Calculated properties

## Nb2V3Ga in #166
r²SCAN results
enthalpy of formation: -0.18 eV atom⁻¹

## Ca3Pt7Cu2 in #166
r²SCAN results
enthalpy of formation: -0.80 eV atom⁻¹

## CaNbAl11 in C2/m
r²SCAN results
enthalpy of formation: -0.16 eV atom⁻¹

## CsRb2SrBr5 in #71
r2SCAN+rVV10 results
enthalpy of formation: -2.10 eV atom⁻¹

## C16H16N4OS in #2
r2SCAN+rVV10 results
enthalpy of formation: -0.05 eV atom⁻¹

## Y2WMoSi2C in #8
r²SCAN results
enthalpy of formation: -0.64 eV atom⁻¹

## GdCuGe in #194
r²SCAN results
enthalpy of formation: -0.72 eV atom⁻¹

## Hf3Ir2Au3 in P-62m
r²SCAN results
enthalpy of formation: -0.76 eV atom⁻¹